DFT (PBEsol) predicts that sodium iodide [Fm-3m] has a lattice constant a of 6.404 Å, a ρ of 3.792 g/cm³ and a mean NN distance of 3.202 Å. When it is measured, a = 6.473 Å (fcc, 298 K) and the density is 3.67 g/cm³ (undoped). DFT (PBEsol) gives a sheet of AlGa5Se6 (+1.5% biaxial strain in its plane) a computed minimum direct energy gap of 1.663 eV. LDA+SOC predicts that MgSnBi2 [R3m] has an average vF of 3.984 10⁵ m/s. optB86b-vdW predicts that YScGaN3 [I4mm] (on the lattice of YScAlN3) has a directionally averaged hole effective mass (harmonic mean) of 0.382 mₑ. DFT (PBE) gives MnFeCoNi5 [Pmm2] (+3.6% biaxial strain in the (001) plane, other dimensions held) a net magnetic moment μ of 1.4 μB/atom. DFT (r2SCAN) gives NbTiSiGe [Pmmm] (remark: doubtful: it includes the strain energy of another functional's geometry) an E_form of -0.4 eV/atom. DFT (r2SCAN) gives Ba2PbTiO6 [Pmm2] a volume of 14 Å³ per atom. HSEsol gives HfVS4 [C2/m] (spins ferromagnetic) a net magnetic moment μ of 0.2 μB/atom.